DFT results

We ran r²SCAN on NaYMgWO6 in P21 and found that its rms atomic displacement of sodium per Cartesian direction at 0 K is 0.065 Å, its rms atomic displacement of yttrium per Cartesian direction at 0 K is 0.035 Å, its rms atomic displacement of magnesium per Cartesian direction at 0 K is 0.048 Å, its rms atomic displacement of tungsten per Cartesian direction at 0 K is 0.026 Å and its rms atomic displacement of oxygen per Cartesian direction at 0 K is 0.055 Å.
When NiMnO2(OH) in Cmc21 (absolute temperature 300 K) is calculated with r2SCAN+U, the upper cut-off frequency enclosing 50% of the integrated spectral thermal conductivity κ(ω) is 101 cm⁻¹ and the upper cut-off frequency enclosing 90% of the integrated spectral thermal conductivity κ(ω) is 249 cm⁻¹.